{"compound": "clean TiN(100) surface", "system": "C atom (bonded to O and Ru, and to Ti of the surface) of intact adsorbed tricarbonyl(1,3-cyclohexadiene)ruthenium, coverage 0.86 × 10¹⁴ cm⁻²", "method": "r2SCAN ΔSCF on r2SCAN+rVV10 geometries", "remark": "its lab check passed, but had no case like this", "C 1s XPS peak position on a Fermi-referenced binding-energy scale calibrated with one measured line [eV]": 284.92}
{"compound": "Ru(0001) (clean surface)", "system": "C atom (bonded to 3 H and C) of intact adsorbed BuSH, coverage 0.99 × 10¹⁴ cm⁻²", "method": "PBEsol ΔSCF on r2SCAN+rVV10 geometries", "remark": "its lab check passed, but had no case like this; at best metastable, as a reacted form is lower; the hole is probably overscreened in this small cell", "C 1s XPS peak position on a Fermi-referenced binding-energy scale calibrated with one measured line [eV]": 284.66}
{"compound": "amorphous SiO2 with 4.1 OH per nm²", "system": "C atom (in a molecule with no bond to the surface; bonded to 2 H, C and Si) of intact adsorbed Si(nPr)(OMe)3, coverage 0.69 per nm²", "method": "r2SCAN ΔSCF on r2SCAN+rVV10 geometries", "remark": "its lab check passed, but had no case like this; one small patch, and a learned potential made the glass; the surface is metastable, as it has a lower form", "E_B(C 1s) (adsorbate-free surface E_vac = 0, calibrated to one experimental line) [eV]": 289.51}
{"compound": "Si(100)-(2×1) with one OH and one H coadsorbed on each dimer in a non-alternating arrangement along the row", "system": "C atom (in C12H33HfN4; bonded to 2 H, N and C; C-N 1.48 Å, C-C 1.51 Å) of reacted Hf(NEtMe)4 (turned into C12H33HfN4 (with H from the slab, on O)), coverage 0.42 × 10¹⁴ cm⁻²", "method": "r2SCAN ΔSCF on r2SCAN+rVV10 geometries", "remark": "its lab check passed, but had no case like this; other products may be lower", "E_B(C 1s) (adsorbate-free surface E_vac = 0, calibrated to one experimental line) [eV]": 290.63}
{"compound": "Pt(111) (clean surface)", "system": "C atom (in C10H9Ru; bonded to H, 2 C and Ru; one of 9 alike) of the adsorbed product of the step RuCp2 → C10H9Ru* + H* (RuCp2 dissociates at a C-H bond of a ring), coverage 0.94 × 10¹⁴ cm⁻²", "method": "PBEsol ΔSCF on r2SCAN+rVV10 geometries", "remark": "its lab check passed, but had no case like this; the program warned about the relaxation's electronic state; the product may have lower forms; a charge-transfer final state, so the main line may lie higher", "C 1s XPS peak position on a Fermi-referenced binding-energy scale calibrated with one measured line [eV]": 284.89}
{"compound": "amorphous InGaZnO4 with 6.9 OH per nm²", "system": "C atom (bonded to 2 H, O and C) of intact adsorbed EtOH, coverage 0.86 per nm²", "method": "HSE06 ΔSCF on r2SCAN+rVV10 geometries", "remark": "its lab check passed, but had no case like this; one small patch, and a learned potential made the glass; the surface is metastable, as it has a lower form", "E_B(C 1s) (adsorbate-free surface E_vac = 0, calibrated to one experimental line) [eV]": 291.23}
{"compound": "bare W(110)", "system": "C atom (bonded to 2 H, C and S) of intact adsorbed HexSH, coverage 0.88 per nm²", "method": "PBEsol ΔSCF on r2SCAN+rVV10 geometries", "remark": "its lab check passed, but had no case like this; at best metastable, as a reacted form is lower", "C 1s XPS peak position on a Fermi-referenced binding-energy scale calibrated with one measured line [eV]": 285.00}
{"compound": "gaseous thiophene", "system": "C atom (bonded to H, C and S; one of 2 alike), gas phase, single molecule", "method": "r2SCAN ΔSCF on r2SCAN+rVV10 geometries", "E_B(C 1s) (E_vac = 0, calibrated to one experimental line) [eV]": 290.72, "ΔE_B(C 1s) relative to C bound to 4 H in CH4(g) [eV]": -0.12, "initial-state contribution to the C 1s core-level shift relative to C bonded to 4 H in gas-phase CH4 [eV]": 1.34, "final-state contribution to the C 1s core-level shift relative to C bonded to 4 H in gas-phase CH4 [eV]": -1.46}